PBEsol+D3(BJ) predicts that Cd2TeS (space group P-4m2) (remark: doubtful: it includes the strain energy of another functional's geometry) has an energy of mixing ΔE$_{mix}$ (reference states: CdS and CdTe, both in space group F$\bar{4}$3m) of 36.70 meV per atom. PBEsol+D3(BJ) predicts that cubic ordered CdTe$_{0.75}$S$_{0.25}$ (space group P$\bar{4}$3m, #215) (remark: doubtful: it includes the strain energy of another functional's geometry) has an energy of mixing ΔE$_{mix}$ (reference states: CdS and CdTe, both in space group F$\bar{4}$3m) of 24.83 meV per atom. GGA-PBE predicts that cubic ordered CdTe$_{0.25}$S$_{0.75}$ (space group P$\bar{4}$3m, #215) (remark: doubtful: it includes the strain energy of another functional's geometry) has an energy of mixing ΔE$_{mix}$ (reference states: CdS and CdTe, both in space group F$\bar{4}$3m) of 31.09 meV per atom.